First-principles data

Ba3 Ga4 Si4 Sr1 in No. 187 | WC (remark: doubtful: it includes the strain energy of another functional's geometry) | formation energy: -0.47 eV/atom
Cu3 Zn1 in No. 187 | HSE | formation energy: -0.03 eV/atom; vs experiment: Cu3 Zn1 (phase not stated): formation enthalpy = -0.0781 eV/atom (298 K)
Bi1 Cl6 Li1 Rb2 in No. 225 | GGA-PBEsol | formation energy: -1.61 eV/atom
F4 Fr1 K3 in No. 65 | r²SCAN | formation energy: -2.84 eV/atom
Ag4 Ga1 In1 Zn2 in No. 65 | rev-vdW-DF2 (remark: doubtful: it includes the strain energy of another functional's geometry) | formation energy: 0.02 eV/atom
Cl4 O4 Sc3 V1 in No. 42 | rVV10 | formation energy: -2.86 eV/atom
Mg4Sb5As3 in P1 | WC | formation energy: -0.12 eV/atom
Fe1 Ti2 in No. 63 | OFR2 (remark: doubtful: it includes the strain energy of another functional's geometry) | formation energy: -0.25 eV/atom
Cu2 Mo1 Ni1 in No. 123 | SOGGA | formation energy: 0.40 eV/atom
La1 Mg2 P3 Zn1 in No. 194 | HSE | formation energy: -0.97 eV/atom
Nb5 Pt1 in No. 65 | r²SCAN | formation energy: -0.27 eV/atom
Sr3ZnO4 in Cmmm | LDA (remark: doubtful: it includes the strain energy of another functional's geometry) | formation energy: -2.53 eV/atom
Ge2 Nb1 Si4 Ta2 in No. 21 | r²SCAN | formation energy: -0.39 eV/atom
Ru1 Ta1 Ti1 W1 in No. 99 | HSE (remark: doubtful: it includes the strain energy of another functional's geometry) | formation energy: -0.44 eV/atom
Ba2 Li2 S4 Se1 Zr1 in No. 12 | GGA-PBEsol | formation energy: -1.77 eV/atom
O6 Ta1 V1 Zn1 in No. 1 | HSE | formation energy: -2.37 eV/atom
S1 Se1 Si1 in No. 24 | PET-OMAD-S+D3(BJ) (machine-learned potential) (remark: doubtful: it relaxed to a cell whose proportions differ from the given one's by over 8%) | formation energy: -0.57 eV/atom
Ba1 Ca2 O2 Se2 Sr1 in No. 156 | LDA | formation energy: -2.41 eV/atom
BaCuSnSb in Cmcm | rMS-RPBEl (remark: doubtful: it includes the strain energy of another functional's geometry) | formation energy: -0.54 eV/atom
Bi1 Mg2 Sb1 Sr1 in No. 63 | PET-OMAD-S (machine-learned potential) | formation energy: -0.62 eV/atom
Sc3Au2Pt in P4/mmm | SevenNet-0 (machine-learned potential) | formation energy: -0.97 eV/atom
C1 Cl2 In2 in No. 164 | TM | formation energy: -0.26 eV/atom
TiRhCu2 in I4/mmm | HSE | formation energy: -0.45 eV/atom
In2SnGeTe4 in P2/m | r²SCAN | formation energy: -0.24 eV/atom
Ba1 Be2 Sb2 in No. 139 | r²SCAN | formation energy: -0.44 eV/atom
Pb5 S2 Se3 in No. 71 | r²SCAN+rVV10+SOC (remark: doubtful: it includes the strain energy of another functional's geometry) | formation energy: -0.58 eV/atom
Hf1 Mo1 S3 Te1 in No. 156 | rVV10 | formation energy: -1.00 eV/atom
BaCa3Te4 in P4/mmm | MACE-MPA-0 (machine-learned potential) | formation energy: -1.66 eV/atom
B2 O3 Pb1 S3 Zr1 in No. 1 | r²SCAN | formation energy: -1.79 eV/atom
half-Heusler TaIrGe | LDA (remark: doubtful: it includes the strain energy of another functional's geometry) | formation energy: -0.59 eV/atom
Ta2ZrMoC4 in Pmmm | GGA-PBEsol | formation energy: -0.57 eV/atom
As2 Ba1 Sr2 in No. 164 | LDA | formation energy: -1.15 eV/atom